First-principles data

| formula | functional | remark | E_act vs. separately adsorbed reactants [eV] |
|---|---|---|---|
| CHCHCCH* + O* → CHCCHC* + OH* step on the (100) surface of Rh | r²SCAN+rVV10//rev-vdW-DF2 | the same calculation in rev-vdW-DF2 missed its lab check | 1.30 |